{"compound": "orthorhombic As1 Ba1 Ca1 P1 Sn1", "space_group": "Cmc2_1", "method": "DFT-HSE06", "average distance between P and its 3 nearest neighbours [Å]": 2.738}